When a near-interface Si dangling bond with three O neighbours in SiO2/Si(001) (model 3) (3.6 Å into the amorphous SiO2 from interface 2, total charge 0, reaction: Si• + HCl → Si-Cl + H) is calculated with r2SCAN + harmonic transition-state theory (remark: one path at one site in one model; the released atom ends up bonded, not free; only H's modes are counted, with one too many at the saddle; no tunnelling; not checked against measurements), the H/D KIE for the forward step at 125 °C is 0.7 and the H/D KIE for the forward step at 400 °C is 0.8. We ran r2SCAN + harmonic transition-state theory on a •N≡Ga3 center near the interface of Al2O3 on GaN(0001) (1.1 Å into the GaN from interface 2, the N face, (000-1), of GaN against Al2O3, total charge 0, reaction: among the atoms of N• + H2, a step that breaks N-H and forms N-H) (remark: one path at one site in one model; a more direct path may be much lower; only H's modes are counted; no tunnelling; not checked against measurements) and found that its H/D KIE for the forward step at 125 °C is 1.0, its H/D KIE for the forward step at 400 °C is 1.1, its reverse H/D kinetic isotope effect at 125 °C is 1.0 and its reverse H/D kinetic isotope effect at 400 °C is 1.1. When a regular O atom near the interface of amorphous Al2O3 on ZnO(11-20) (2.1 Å into the amorphous Al2O3 from interface 1, total charge +1, reaction: O-H → H on another O, sought towards the channel's middle) is calculated with r2SCAN + harmonic transition-state theory (remark: one path at one site in one model; the bonds that change differ from those named; only H's modes are counted; no tunnelling; not checked against measurements), the H/D KIE for the forward step at 125 °C is 2.5, the H/D KIE for the forward step at 400 °C is 1.8, the reverse H/D kinetic isotope effect at 125 °C is 3.7 and the reverse H/D kinetic isotope effect at 400 °C is 2.4. When oxygen vacancy near the a-HfO2/a-InGaZnO4 interface (0.1 Å into the amorphous InGaZnO4 from interface 2, total charge +1, reaction: H in the O vacancy → the vacancy + H on a nearby anion) is calculated with r2SCAN + harmonic transition-state theory (remark: one path at one site in one model; an end point may not be fully relaxed; only H's modes are counted; no tunnelling; not checked against measurements), the H/D KIE for the forward step at 125 °C is 1.7 and the H/D KIE for the forward step at 400 °C is 1.5. We ran r2SCAN + harmonic transition-state theory on oxygen vacancy near the a-Al2O3/a-In3GaZn2O8 interface (0.4 Å into the amorphous Al2O3 from interface 1, total charge +1, reaction: H in the O vacancy → the vacancy + H on a nearby anion) (remark: one path at one site in one model; only H's modes are counted; no tunnelling; not checked against measurements) and found that its H/D KIE for the forward step at 125 °C is 1.7, its H/D KIE for the forward step at 400 °C is 1.5, its reverse H/D kinetic isotope effect at 125 °C is 4.3 and its reverse H/D kinetic isotope effect at 400 °C is 2.4. We ran r2SCAN + harmonic transition-state theory on an intact Si–O bond close to the interface between amorphous SiO2 and the amorphous InGaZnO4 beneath it (model 2) (2.1 Å into the amorphous SiO2 from interface 1, total charge 0, reaction: Si-O + HCl → Si-Cl + H-O) (remark: one path at one site in one model; may include a change elsewhere in the stack; only H's modes are counted, with one too many at the saddle; no tunnelling; not checked against measurements) and found that its H/D KIE for the forward step at 125 °C is 0.7, its H/D KIE for the forward step at 400 °C is 0.9, its reverse H/D kinetic isotope effect at 125 °C is 1.3 and its reverse H/D kinetic isotope effect at 400 °C is 1.2. We ran r2SCAN + harmonic transition-state theory on an O vacancy near the interface of amorphous HfO2 on amorphous Al2O3 (5.0 Å into the amorphous Al2O3 from interface 1, total charge +2, reaction: H in the O vacancy + H on a nearby anion → the vacancy + H2) (remark: one path at one site in one model; only H's modes are counted, with one too many at the saddle; no tunnelling; not checked against measurements) and found that its H/D KIE for the forward step at 125 °C is 1.3, its H/D KIE for the forward step at 400 °C is 1.1, its reverse H/D kinetic isotope effect at 125 °C is 1.8 and its reverse H/D kinetic isotope effect at 400 °C is 1.4. When oxygen vacancy near the a-Al2O3/a-InGaZn4O7 interface (0.2 Å into the amorphous InGaZn4O7 from interface 2, total charge 0, reaction: the O vacancy + H2 → 2 H on its cations) is calculated with r2SCAN + harmonic transition-state theory (remark: one path at one site in one model; only H's modes are counted; no tunnelling; not checked against measurements), the H/D KIE for the forward step at 125 °C is 3.3, the H/D KIE for the forward step at 400 °C is 2.5, the reverse H/D kinetic isotope effect at 125 °C is 1.7 and the reverse H/D kinetic isotope effect at 400 °C is 1.5.